{"compound": "amorphous indium gallium zinc oxide with an atomic ratio of In:Ga:Zn = 1:1:4", "system": "O atom (bonded to 4 Zn; 3.03 Å from the defect) at an O vacancy holding two H (charge +2; as one H on metal and a hydroxyl; the missing O was bonded to 1 In and 3 Zn; nearest metals Zn at 1.9 Å, Zn at 2.0 Å, Zn at 2.4 Å, In at 2.6 Å and Ga at 3.1 Å)", "method": "LAK on r²SCAN geometries", "remark": "such values missed their lab check; a learned potential made the glass", "quadrupole coupling C_Q of ¹⁷O [MHz]": -1.91}
{"compound": "HfF4(100) surface", "system": "top Hf atom (originally bonded to 6 F) carrying 2 hfac (the surface has 2 F fewer), 1.52 nm² slab cell", "method": "r²SCAN+rVV10", "remark": "a state may be metastable; crowded by its periodic images", "Bader charge of the Hf atom [e]": 2.93, "total Bader charge of the ligands [e]": -1.33, "outward displacement of the Hf atom [Å]": 0.14, "length of the Hf atom's shortest bond to the surface [Å]": 2.07, "number of the Hf atom's remaining bonds to the surface": 5}
{"compound": "3C-SiC", "system": "Au on the Si site (Au_Si), μi = μi(pure element) for every species", "method": "rev-vdW-DF2 with HSE06 band edges", "remark": "not checked against measurements", "formation energy with Fermi level in mid gap [eV]": 6.35, "most stable charge with Fermi level in mid gap [e]": 0.00}
{"compound": "AlN", "space_group": "P63mc", "system": "Cd on Al's site at the inversion domain boundary of the type IDB* on (10-10), charge -1", "method": "PBEsol on r²SCAN geometries", "remark": "not checked against measurements", "segregation energy (on the site nearest the fault plane, negative if bound) [eV]": -0.022, "segregation energy (on the lowest site near the fault, negative if bound) [eV]": -0.036}
{"compound": "H2 adsorbed on H-precovered Rh(211) with 15.0 H atoms per nm²", "system": "slab cell with a surface area of 1.07 nm²", "method": "optB88-vdW//rev-vdW-DF2", "remark": "the same calculation in rev-vdW-DF2 missed its lab check on clean surfaces; a pose with a barely broken bond is lower; an adsorbed state may be short-lived; only a state on top of the layer, and a chemisorbed one may have been missed; it may split as it lands", "adsorption energy (negative if bound) [eV]": -0.08}
{"compound": "TaB2", "space_group": "P6/mmm", "system": "Co diffusing interstitially", "method": "HSE06 on r²SCAN geometries", "remark": "not checked against measurements; a hybrid on so coarse a k-mesh is unreliable in a metal", "migration barrier (within the (001) plane) [eV]": 3.12}
{"compound": "Ru(dmpd) adsorbed on Ru(0001)", "system": "dmpd: 2,4-dimethylpentadienyl", "method": "optB88-vdW//rev-vdW-DF2", "remark": "the same calculation in rev-vdW-DF2 missed its lab check", "formation energy (against Ru(s), CH4(g) and H2(g)) [eV]": 5.64}
{"compound": "polar orthorhombic (Pca21) HfO2 with Ti on 3.12% of the cation sites", "system": "stress-free, one quasi-random Hf31TiO64 cell", "method": "r2SCAN meta-GGA", "mean static permittivity (at fixed strain)": 22.9, "static permittivity along the long axis a (at fixed strain)": 20.1, "static permittivity along b (at fixed strain)": 25.1, "static permittivity along the polar axis c (at fixed strain)": 23.4}
{"compound": "SiH3CH2CHCH2 surface species on NiSi(010) with Ni and Si in the outermost layer (axis lengths b < a < c)", "method": "r²SCAN+rVV10//rev-vdW-DF2", "remark": "the same calculation in rev-vdW-DF2 missed its lab check", "adsorption energy (negative if bound) [eV]": -3.19, "formation energy (against CH4(g), SiH4(g) and H2(g)) [eV]": 0.21}
{"compound": "intact Zn–O bond near the amorphous HfO2/amorphous InGaZn4O7 interface", "system": "0.2 Å into the amorphous HfO2 from interface 1, total charge 0, reaction: among the atoms of Zn-O + H2O, a step that breaks O-Hf and O-H and forms Ga-O, Zn-O, Zn-O, O-Hf and O-H", "method": "RPBE", "remark": "one path at one site in one model; the products have a lower arrangement; not checked against measurements", "reaction energy (final less initial state) [eV]": 0.49}
{"compound": "gaseous GaMe(NEt2)", "system": "name: (diethylamido)(methyl)gallium", "method": "ωB97X-D3(BJ)", "Ga-C distance (center to ligand) [Å]": 1.998, "Ga-N distance [Å]": 1.847, "C-Ga-N angle [degrees]": 115}
{"compound": "splitting of chemisorbed SiHF2 into adsorbed SiF2 and a hydrogen adatom on Si-terminated TaSi2(10-12)", "method": "harmonic transition-state theory on optB88-vdW//rev-vdW-DF2", "remark": "the same calculation in rev-vdW-DF2 missed its lab check on barriers", "log10 of the forward rate constant in s⁻¹ (200 °C)": 10.3, "log10 of the forward rate constant in s⁻¹ (300 °C)": 10.8, "log10 of the forward rate constant in s⁻¹ (400 °C)": 11.2, "log10 of the backward rate constant in s⁻¹ (300 °C, per site at unit coverages)": 9.3}
{"compound": "dissociation of an isolated BFCl2 molecule into BFCl and Cl⁻ upon capture of a free electron", "method": "PBE0-D3(BJ)//ωB97X-D3(BJ)", "remark": "not checked against measurements", "thermochemical threshold energy at 0 K [eV]": 1.58}
{"compound": "amorphous InGaZnO4 (cooled at 3 K/ps)", "system": "O atom (neighbours Ga at 1.87 Å (which has 4 O), Zn at 1.89 Å (4 O), Zn at 1.94 Å (4 O); 2.39 Å from the defect) at interstitial H (charge 0; as H on metal; nearest metals Zn at 1.8 Å, Ga at 2.2 Å, Zn at 2.4 Å, Zn at 2.6 Å and Ga at 2.7 Å)", "method": "HSE06 on r²SCAN geometries", "remark": "a learned potential made the glass; this form is never the stable one in HSE06", "isotropic ¹⁷O hyperfine coupling [MHz]": -22.4, "principal ¹⁷O hyperfine value (smallest in size) [MHz]": 1.6, "principal ¹⁷O hyperfine value (middle in size) [MHz]": 2.1, "principal ¹⁷O hyperfine value (largest in size) [MHz]": -70.8}
{"compound": "bare, unpassivated (110) NiAl", "system": "N atom (bonded to 2 C and Si, and to Al of the surface) of intact adsorbed SiH3(NMe2), surface concentration Γ = 1.08 nm⁻²", "method": "r²SCAN ΔSCF on r²SCAN+rVV10 geometries", "remark": "its lab check passed, but had no case like this", "core-level N 1s binding energy (from the Fermi level, calibrated to one measured line) [eV]": 399.27}
{"compound": "Hf3Al3C5", "space_group": "P63/mmc", "method": "r2SCAN meta-GGA", "lattice constant a [Å]": 3.318, "lattice constant c [Å]": 27.402}